Computed values

Q: What does r2SCAN+rVV10 give for initially bare α-Al2O3(0001), after replacing 2.9 O per nm² by S (surface area of 1.37 nm² per cell) (remark: a rebuilt layer, which a real surface needn't reach; from a provisional projection)?
A: The average Al-O back-bond ICOHP before surface modification (bonds that stay intact, surface Al that receives 1 added S) is -6.00 eV and the mean ICOHP of the intact Al–O back bonds after modification, for surface Al bonded to 1 added S is -5.35 eV.

Q: What does B3LYP-D4/C-PCM give for the third intermediate in the aqueous cleavage of the Si-O bond of SiF-O at a corner of the cube Si8O12, whose other corners bear H (a cluster model of SiO2) by HF2⁻ (3 further explicit waters, etchant at 1 mol/L, associative path; at this point: adduct)?
A: The distance between the central Si and the leaving O is 1.994 Å.

Task: estimate the harmonic transition-state theory on rev-vdW-DF2 result for N2O* → N2* + O* on Ir(111) precovered with 7.8 CO/nm² (in-plane cell area 1.03 nm²) (remark: this method missed its lab check on clean surfaces' barriers).
Answer: log10(k_rev/s⁻¹) at 300 °C, per site at unit coverages -5.2 and log10 of the unblocked reaction probability per gas-surface encounter at 300 °C (no blocking by the layer) -2.2

Task: estimate the PBEsol on rescaled r2SCAN geometries result for a freestanding (112) thin film (t = 1.09 nm) of NbP (niobium phosphide) (I4_1md) (10-atomic-layer slab, asymmetric termination, ordered N adsorption on the Nb-terminated top side at a coverage of 3.4 × 10¹⁴ atoms/cm²) (remark: functionals differ widely on its moments).
Answer: electronic density of states D(EF) per atom of the conducting material 0.401 states/(eV atom)

Q: What does r2SCAN molecular dynamics give for the recoil ejection of O from the surface of bare anatase TiO2(101) (PKA: outermost O with 2 O–Ti bonds to the surface, E_PKA = 9.947 eV, direction: outward normal, cell: 1.16 nm², temperature: 0 K, one trajectory)?
A: The peak restoring force on O is 6.24 eV/Å, the O rise at F_max is 0.71 Å, the trajectory angle to the surface normal upon detachment of the oxygen is 41 degrees, the kinetic energy of O parallel to the surface at the moment of escape is 0.39 eV, the kinetic energy of the substrate when O clears the surface is 0.77 eV and the max. displacement in the slab as the O gets clear is 0.74 Å.

Task: estimate the harmonic transition-state theory on optB88-vdW//rev-vdW-DF2 result for the reaction AlH3(N(CH3)3)* → AlH2(N(CH3)3)* + H* on Al-terminated RuAl(100) precovered with 7.4 CO per nm² (in-plane cell area 1.07 nm²) (remark: the same calculation in rev-vdW-DF2 missed its lab check on clean surfaces' barriers; may be too fast, as any rise to the separated fragments isn't counted).
Answer: log₁₀ of the forward rate constant kf (s⁻¹) at 200 °C 1.6, log₁₀ of the forward rate constant kf (s⁻¹) at 300 °C 3.7, log₁₀ of the forward rate constant kf (s⁻¹) at 400 °C 5.2 and log10 of the unblocked reaction probability per gas-surface encounter at 300 °C (no blocking by the layer) 0.0

Task: estimate the HSE06 hybrid DFT result for Cr on Mg's site in MgO (Fm-3m) (charge 0, spin 2, about D4h symmetry, nucleus: O with 1 Cr at 2.07 Å and 5 Mg at 2.12 to 2.13 Å, 2.07 Å from the atom with the most spin, mean of 2 alike).
Answer: atomic p spin population ρp (PAW sphere) 0.005 electrons

Q: What does DFT (PBEsol) give for K migration by the interstitial mechanism in cubic Y2O3 (Ia-3) (path: the lowest for long-range travel, charge +1) (remark: not checked against measurements)?
A: The minimum eigenvalue of ΔPij = Pij(saddle) − ⟨Pij(ground state)⟩, averaged over orientations, P being the elastic dipole tensor (positive for expansion) is -3.4 eV, the second-largest eigenvalue of the migration dipole tensor P_sad − ⟨Pgs⟩, ground state averaged over its orientations, positive sign for dilation is 5.8 eV and the largest eigenvalue of ΔPij = Pij(saddle) − ⟨Pij(ground state)⟩ averaged over orientations (positive for lattice expansion) is 11.8 eV.

Task: estimate the r2SCAN meta-GGA result for SnO2 (P42/mnm) (rutile-type structure, in tension along [110], other stresses relaxed) (remark: not checked against measurements; in r2SCAN an instability sets in before the peak).
Answer: engineering tensile strain at peak stress 15 %

Task: estimate the r2SCAN+rVV10 result for a free-standing (100) film of 6 cation layers cut from cubic (fluorite, Fm-3m) CeO2 (at -2% biaxial strain, bare) (remark: the same calculation in HSE06 missed its lab check; the k-mesh can miss a band edge).
Answer: ionization energy from the bulk VBM averaged over both surfaces 7.66 eV

Q: What does r2SCAN+rVV10 give for sodium-doped HfO2 in the polar Pca2_1 phase, Na on 6.25% of cation sites with compensating V_O on 4.69% of O sites (fully relaxed, one Hf30Na2O61 SQS, uniform shift-across (SA) switching path through Pbcm, O passing through the cation planes) (remark: not checked against measurements)?
A: The transition-state energy for polarization switching, relative to the initial polar state is 182.0 meV per formula unit, the end-point energy difference of the switching path (final minus initial) at fixed dopant arrangement is 18.3 meV per formula unit and the ferroelectric polarization Ps along c, half of the total reversal 2P_s is 67.8 μC/cm².

Q: What does r2SCAN-D4/SMD//B3LYP-D4 give for the reaction of the F⁻ anion with NbO(OH)2–ONbO(OH)2 (model compound for Nb2O5) that cleaves the Nb–O linkage in water (extra explicit waters: 3, etchant: 1 M, path: new group binds to the metal first) (remark: this method missed its lab check; includes the metal's uptake of water; the metal may hold too few waters; forms with a further bridge, which can be much lower, were left out)?
A: The ΔG of the reactant complex vs. separated reactants (25 °C) is -29.4 kJ/mol, the activation free energy from the separated reactants to the first transition state (Nb–F bond formation) at 25 °C is -22.1 kJ/mol, the Gibbs energy with respect to the infinitely separated reactants of the intermediate with the bond intact and a new group other than water coordinated to the metal at 25 °C is -64.3 kJ/mol and the relative Gibbs energy of the post-reaction complex (25 °C, separated reactants as zero) is -32.0 kJ/mol.

Q: What does r2SCAN on r2SCAN+rVV10 geometries give for 2H-WS2 (space group P63/mmc) with Si replacing 2.08% of the S atoms (7.7×10²⁰ cm⁻³) (bulk layered material, ordered neutral dopants, lattice constants fixed at pristine r2SCAN+rVV10 values, SOC neglected) (remark: not checked against measurements)?
A: The computed host bandgap before doping is 1.149 eV and the energy separation of filled and empty bands in the doped crystal at the calculated k-points is 0.325 eV.

Q: What does r2SCAN meta-GGA give for an O atom (bonded to 1 In and 2 Ga at 1.83 to 2.08 Å) in a-InGaO (In:Ga = 1:2) (quenched, defect-free, sample ID 6) (remark: such values missed their lab check; a learned potential made the glass)?
A: The electric quadrupole coupling constant C_Q of the O-17 nucleus is 5.75 MHz and the asymmetry parameter η of the electric field gradient tensor is 0.49.

Task: estimate the TASK result for a single oxygen vacancy flanked by 2 N that substitute for 2 O, near the interface of amorphous La2O3 on amorphous SiO2 (1.8 angstroms inside the La2O3 (amorphous) from interface 1) (remark: one site in one model; involves a charge at which two N have bonded as N2 or its anion; the defect moves or rebonds away from this site; includes a wider rearrangement of the stack; an unsure charge correction; the same calculation in HSE06 missed its lab check).
Answer: (+6/+5) charge transition level above the a-La2O3 VBM 1.90 eV, (+5/+4) charge transition level above the a-La2O3 VBM 2.13 eV, (+4/+2) charge transition level above the a-La2O3 VBM 1.90 eV and (+2/0) charge transition level above the a-La2O3 VBM 2.62 eV

Task: estimate the ωB97X-D3(BJ) result for the gas-phase protolysis Rh(hfac)(CO)2 + HN(CH3)2 → Rh(N(CH3)2)(CO)2 + Hhfac (Hhfac: hexafluoroacetylacetone (enol), hfac: hexafluoroacetylacetonate).
Answer: molar reaction entropy ΔrS at T = 298 K and p = 1 bar 30.2 J/(mol K) and ΔZPE_rxn -3.1 kJ/mol

Q: What does transition-state theory with Eckart tunneling on ωB97M-V//ωB97X-D3(BJ) give for the gas-phase abstraction W((CH3)3CN)2(N(CH3)2)2 + H → W(CH3C(CH2)(CH3)N)((CH3)3CN)(N(CH3)2)2 + H2 (remark: not checked against measurements)?
A: The log10 rate constant (cm3 molecule-1 s-1, 100 °C, high-P limit) is -15.7, the log10 rate constant (cm3 molecule-1 s-1, 200 °C, high-P limit) is -14.6, the log10 rate constant (cm3 molecule-1 s-1, 300 °C, high-P limit) is -13.8 and the log10 rate constant (cm3 molecule-1 s-1, 400 °C, high-P limit) is -13.2.

Q: What does PBEsol ΔSCF on r2SCAN+rVV10 geometries give for a C atom (bonded to 3 H and N; C-N 1.46 Å) of intact adsorbed Sn(NMe2)4 on bare monoclinic ZrO2(-111) (coverage 0.75 per nm²) (remark: not checked against measurements)?
A: The C 1s BE shift vs. C bonded to 3 H and N in Sn(NMe2)4(g) is -0.32 eV.

Task: estimate the HSE06 hybrid DFT result for a Mg_Hf-Nb_Hf pair in baddeleyite-type hafnium oxide (charge 0, spin 1/2, about C1 symmetry, nucleus: Hf with 7 O at 2.06 to 2.23 Å, 2.23 Å from the atom with the most spin) (remark: this charge is never the stable one).
Answer: net spin within the atom's Voronoi cell -0.012 electrons, atomic p spin population ρp (PAW sphere) -0.001 electrons and d-projected spin magnetization within the atom's PAW sphere -0.012 electrons

Task: estimate the rev-vdW-DF2 result for the reaction Rh(cod)(Cp)* + O* → Rh(cyclo[CH2CH2CHCHCH2CHCHCH])(Cp)* + OH* on Rh(211) precovered with 7.9 O per nm² (1.78 nm² cell, cod: 1,5-cyclooctadiene) (remark: the barrier may be too high, as the path starts above the reactants' lowest state; the layer rearranges into a higher form than its reference, and a lower one may exist).
Answer: stretched C-H bond length in the TS geometry (bond breaking) 1.28 Å, H-O separation at the saddle point for the nascent bond 1.34 Å, magnitude of the imaginary frequency at the transition state in the rigid-slab approximation 985 cm^-1, net Bader charge of the adsorbate at the transition state 0.05 e and zero-point vibrational energy correction to the forward reaction barrier -0.07 eV

Task: estimate the r2SCAN molecular dynamics result for one impact of a neutral 15 eV Ar atom on WS2 in the monolayer limit (at normal incidence, lateral offsets 0.49 Å from S at the top and 1.42 Å from W 1.6 Å down from the top, surface at 0 K) (remark: not checked against measurements; one trajectory, not a mean).
Answer: number of broken bonds remaining in the slab 0.00

Task: estimate the ωB97X-D3(BJ) result for the transition state for conversion of Sn(CH3)4 and CH3CH2OH into Sn(CH3CH2O)(CH3)3 and CH4 by homogeneous vapor-phase protonolysis (singlet PES).
Answer: modulus of the imaginary frequency ω‡ 1220 cm^-1 and sum of Hirshfeld atomic charges Σq over the fragment from reactant 1 0.04 e

Q: What does r2SCAN meta-GGA give for BaF2 (barium fluoride) (Fm-3m) (fluorite lattice, pulled along [100], free to deform laterally and in shear) (remark: past the first instability in r2SCAN)?
A: The true axial stress σt under 47.5% tensile strain is 29.5 GPa, the true axial stress σt under 50% tensile strain is 29.7 GPa, the true axial stress σt under 52.5% tensile strain is 29.7 GPa, the true axial stress σt under 55% tensile strain is 29.4 GPa and the true axial stress σt under 57.5% tensile strain is 29.0 GPa.

Q: What does PBEsol on r2SCAN geometries give for the point defect Os_N in MoN (molybdenum mononitride) (Pnma) (remark: not checked against measurements; the perfect host can distort, which makes this less sure)?
A: The solution energy of Os relative to bulk Os and N2 is 8.28 eV.

Q: What does harmonic transition-state theory on optB88-vdW//rev-vdW-DF2 give for Hf(N(CH3)2)Cp* → Hf(N(CH3)2)* + Cp* on Hf/N-terminated HfN(100) (* = adsorbed) (remark: the same calculation in rev-vdW-DF2 missed its lab check on barriers; close to its periodic image, so may depend on the cell's size)?
A: The log₁₀ of the forward rate constant kf (s⁻¹) at 200 °C is -5.7, the log₁₀ of the forward rate constant kf (s⁻¹) at 300 °C is -2.3, the log₁₀ of the forward rate constant kf (s⁻¹) at 400 °C is 0.0 and the log10(k_rev/s⁻¹) at 300 °C, per site at unit coverages is 7.6.

Q: What does PBEsol ΔSCF on r2SCAN+rVV10 geometries give for an O atom (bonded to 3 Ti of the surface) of reacted acetylacetone (enol) (split into C5H7O (on Ti), O (on Ti) and H (on Ti)) on clean (0001) surface of titanium (0.84 nm⁻² coverage) (remark: not checked against measurements; other products may be lower)?
A: The core-level O 1s binding-energy shift (relative to O bonded to C in gaseous Hacac, after adding the adsorbate-free surface's work function) is -2.42 eV.

Task: estimate the PW6B95-D3(BJ)//ωB97X-D3(BJ) result for an intermediate of the gas-phase ligand exchange AlH(CH3)2 + Al(N(CH3)2)3 → Al(N(CH3)2)(CH3)2 + AlH(N(CH3)2)2 (in the singlet state, with the new bonds and those yet to be cleaved) (remark: not checked against measurements).
Answer: ΔH_298 with respect to the isolated reactants -174.1 kJ/mol

Task: estimate the DFT (PBEsol) result for the band of the O-H stretch of hydrogen-bonded OH bonded to Ga (one mode per cell) at the reacting site after the step O-SnMe3* + H2O → O-SnMe2(OH)* + CH4 (earlier: SnMe4 binds at O-H and loses Me as CH4) on a-InGaZnO4 terminated by OH at an areal density of 6.9 nm⁻² (in-plane cell area of 1.2 nm²) (remark: such values missed their lab check in r2SCAN+rVV10; one small patch, and a learned potential made the glass; another conformer than in r2SCAN+rVV10; the product may have lower forms).
Answer: harmonic frequency 3174 cm^-1

Task: estimate the HSE06 hybrid DFT result for N-vacancy defect near the interface between HfO2 and GaN(0001) (1.5 Å deep in GaN from interface 1, the Ga-polar (0001) face of GaN in contact with HfO2, 4-fold Ga coordinated) (remark: one site in one model; one charge is only metastable; the defect moves or rebonds away from this site; includes a wider rearrangement of the stack; this method missed its lab check).
Answer: thermodynamic charge transition level ε(+1/0) referenced to the GaN valence band maximum 4.71 eV, distance below the GaN CBM of the Fermi level at which charge states +1 and 0 have equal formation energy -1.50 eV, (+1/0) charge transition level above the a-HfO2 VBM 5.77 eV, (+1/0) charge transition level below the CBM of amorphous HfO2 -0.22 eV, thermodynamic charge transition level ε(+1/-1) referenced to the GaN valence band maximum 3.67 eV and distance below the GaN CBM of the Fermi level at which charge states +1 and -1 have equal formation energy -0.46 eV

Q: What does r2SCAN+rVV10 give for a wurtzite Al0.67Sc0.33N(0001) film sandwiched between two Pt(111) electrodes under short-circuit boundary conditions (8 cation planes thick, ordered alloy with zigzag chains of the rarer cation, fcc Pt strained to fit the film, abrupt single-domain model, with W in place of the metal of the electrode's first plane at its top interface, polarized toward the top interface, planes counted from the interface that the polarization points away from) (remark: not checked against measurements; an electrode reconstructed)?
A: The avg. cation Bader charge, cation plane no. 7 is 2.23 e and the avg. cation Bader charge, cation plane no. 8 is 2.08 e.

Q: What does r2SCAN+rVV10//rev-vdW-DF2 give for adsorbed Si3H8 on the silicon-terminated (10-12) surface of TaSi2 already bearing 7.9 CH3 per square nanometer (in-plane cell area 1.53 nm²) (remark: the same calculation in rev-vdW-DF2 missed its lab check on clean surfaces; the surface itself rearranges; the layer rearranges into a lower form than its reference; an adsorbed state may be short-lived; it may split as it lands; the layer has a lower arrangement that the search missed; the clean surface was searched harder than the layer; it binds differently on the clean surface)?
A: The coverage-induced change in adsorption energy from the clean surface (positive if weaker) is 0.83 eV.

Q: What does r2SCAN+rVV10 give for a free-standing (001) film of 6 cation layers cut from antipolar orthorhombic (Pbca) Hf0.5Zr0.5O2 (indexed on a 10.0 × 5.2 × 5.1 Å cell, Hf and Zr in alternate planes, with 2 × (O replaced by 2 F) on each face per 53 Å² cell) (remark: not checked against measurements)?
A: The effective coordination number in cation layer 1 from the surface, averaged over both faces is 5.5, the effective coordination number in cation layer 2 from the surface, averaged over both faces is 6.8 and the effective coordination number in cation layer 3 from the surface, averaged over both faces is 6.8.